Calculated properties

With rev-vdW-DF2, we obtain for Sn2SeS (Pmc21, #26) (1 + 1 superlattice) an average bond length from Se to its 3 closest atoms of 2.805 Å. With LDA, we obtain for Li4TeSeO6 (P1) (1 + 1 superlattice) an average bond length from Se to its 3 closest atoms of 1.734 Å.